Simulation summary

Q: What does HSE06 hybrid DFT give for Li2Ga7 (R3m)?
A: The theoretical smallest direct gap is 0.87 eV and the theoretical band gap including spin-orbit coupling is 0.18 eV.

Task: estimate the HSE06 hybrid DFT result for CdSnP$_2$ chalcopyrite.
Answer: theoretical smallest direct gap 1.15 eV
When it is measured, the band gap is 1.16 eV (chalcopyrite).

Task: estimate the HSE06 hybrid DFT result for monoclinic sodium gallium phosphide (NaGaP) (C2/m, No. 12).
Answer: theoretical smallest direct gap 1.39 eV

Q: What does HSEsol give for tetragonal gallium tin telluride (Ga$_2$SnTe) (I$\bar{4}$2d, No. 122)?
A: The theoretical smallest direct gap is 0.71 eV, the mass per unit volume is 5.51 g/cc and the energy relative to the most stable decomposition products is 36 meV/atom.

Q: What does HSE06 hybrid DFT give for triclinic LaYTa$_2$(PO$_4$)$_4$(SO$_4$)$_2$ (P1, No. 1)?
A: The theoretical smallest direct gap is 4.80 eV, the theoretical band gap including spin-orbit coupling is 4.75 eV, the mass per unit volume is 3.62 g/cc and the energy relative to the most stable decomposition products is 53 meV/atom.

Q: What does HSE06 hybrid DFT give for CuCd2GaS4 (Cm)?
A: The theoretical smallest direct gap is 1.14 eV and the theoretical band gap including spin-orbit coupling is 1.13 eV.

Task: estimate the HSE06+D3 result for tetragonal thallium silver gallium telluride (TlAg$_2$GaTe$_4$) (I$\bar{4}$, No. 82).
Answer: theoretical smallest direct gap 0.75 eV, mass per unit volume 6.66 g/cc and energy relative to the most stable decomposition products 66 meV/atom

Q: What does HSE06 hybrid DFT give for monoclinic Mg$_2$Si$_2$As$_3$P (C2, No. 5)?
A: The theoretical smallest direct gap is 1.83 eV and the theoretical band gap including spin-orbit coupling is 1.80 eV.